Computed values

With r2SCAN with HSE06 band edges, we obtain for a C dopant on a N site in AlCa₃N₃ (P2₁/c, No. 14) (site 4e at 0.26 0.62 0.53, in the growth that favours it most) a formation energy with the Fermi level at midgap of 2.47 eV. Calculations on a Eu dopant on an In site in CuInMg₂S₄ (I4̄2m, No. 121) (in the growth that favours it most) with r2SCAN with HSE06 band edges yield a formation energy with the Fermi level at midgap of 1.40 eV.